* hexagonal Y3Ni2AuIn3 (space group No. 189): r2SCAN spectral position of the reflectivity minimum 400 nm, reflectance at the dip minimum 44 %
* tetragonal HfZrAuIn (space group No. 99): r2SCAN spectral position of the reflectivity minimum 410 nm, reflectance at the dip minimum 42 %
* tetragonal FeRhSi (space group No. 129): r2SCAN spectral position of the reflectivity minimum 580 nm, reflectance at the dip minimum 52 %
* orthorhombic CuGe2As3 (space group No. 44): r2SCAN spectral position of the reflectivity minimum 620 nm, reflectance at the dip minimum 40 %
* tetragonal HfGeTe (space group No. 129): r2SCAN+rVV10 spectral position of the reflectivity minimum 720 nm, reflectance at the dip minimum 32 %
* monoclinic Mg7Rh3 (space group No. 12): r2SCAN spectral position of the reflectivity minimum 420 nm, reflectance at the dip minimum 48 %
* tetragonal La2MgRh4P3 (space group No. 115): r2SCAN spectral position of the reflectivity minimum 630 nm, reflectance at the dip minimum 44 %
* orthorhombic CaCuSn (space group No. 62): r2SCAN spectral position of the reflectivity minimum 740 nm, reflectance at the dip minimum 36 %
* rhombohedral Sc2NbC2 (space group No. 166): r2SCAN spectral position of the reflectivity minimum 440 nm, reflectance at the dip minimum 32 %
* AgGaSn2 (space group P4/mmm): r2SCAN spectral position of the reflectivity minimum 650 nm, reflectance at the dip minimum 80 %
* hexagonal Sc3RuPd2Ga3 (space group No. 189): r2SCAN spectral position of the reflectivity minimum 660 nm, reflectance at the dip minimum 44 %
* hexagonal CaMgIr (space group No. 189): r2SCAN spectral position of the reflectivity minimum 460 nm, reflectance at the dip minimum 50 %
* tetragonal ScMg3Ni4 (space group No. 123): r2SCAN spectral position of the reflectivity minimum 440 nm, reflectance at the dip minimum 39 %
* orthorhombic ZrIn2 (space group No. 62): r2SCAN spectral position of the reflectivity minimum 490 nm, reflectance at the dip minimum 49 %
* hexagonal SrCu6Sb4 (space group No. 174): r2SCAN spectral position of the reflectivity minimum 440 nm, reflectance at the dip minimum 50 %
* orthorhombic Mg8RuPd2 (space group No. 71): r2SCAN spectral position of the reflectivity minimum 630 nm, reflectance at the dip minimum 61 %
* monoclinic Mg8Rh2Ir (space group No. 12): r2SCAN spectral position of the reflectivity minimum 420 nm, reflectance at the dip minimum 49 %
* trigonal NiAuGe2 (space group No. 164): r2SCAN spectral position of the reflectivity minimum 410 nm, reflectance at the dip minimum 50 %
* ZrRhAuZn (space group I-4m2): r2SCAN spectral position of the reflectivity minimum 440 nm, reflectance at the dip minimum 48 %
* orthorhombic LaTa2N4 (space group No. 63): r2SCAN spectral position of the reflectivity minimum 510 nm, reflectance at the dip minimum 28 %
* La2PdAl10 (space group I4/mmm): r2SCAN spectral position of the reflectivity minimum 460 nm, reflectance at the dip minimum 58 %
* orthorhombic YZrCu4 (space group No. 47): r2SCAN spectral position of the reflectivity minimum 460 nm, reflectance at the dip minimum 43 %
* tetragonal Sr2MgPd4Si3 (space group No. 115): r2SCAN spectral position of the reflectivity minimum 390 nm, reflectance at the dip minimum 34 %
* monoclinic Sc3Zr2 (space group No. 15): r2SCAN spectral position of the reflectivity minimum 720 nm, reflectance at the dip minimum 53 %